Calculated properties

When an O atom (bonded to 1 Ga and 2 Zn; 3.01 Å from the defect) at an O vacancy holding two H (charge 0; as two H on metals; the missing O was bonded to 1 Ga and 2 Zn; nearest metals Zn at 1.7 Å, Ga at 2.2 Å, Zn at 2.6 Å, Zn at 3.3 Å and Ga at 3.7 Å) in low-density a-InGaZnO4 (ρ = 5.53 g/cm³) is calculated with r2SCAN (remark: not checked against measurements; a learned potential made the glass; includes a lasting rearrangement of the glass; with the core hole its sign may differ), the initial-state O 1s binding-energy shift (relative to its element's mean in the defect-free film) is -0.61 eV and the initial-state O 1s binding-energy shift (relative to the same atom without the defect) is -0.47 eV.
We ran HSE06-D3(BJ)//r2SCAN+rVV10 on the etch step (*O)SiF3 + COF2(g) → *OCOF + SiF4(g) (COF2 breaking the last Si-O back bond; once the site has reacted with 2 HF) on SiO2(101) (α-cristobalite, 4.9 F/nm²) (1.63 nm² cell) (remark: r2SCAN+rVV10 missed its lab check on barriers) and found that its activation barrier (from the adsorbed state) is 2.21 eV, its transition-state energy (relative to the separated reactants) is 1.84 eV and its reverse barrier (from the adsorbed products) is 2.11 eV.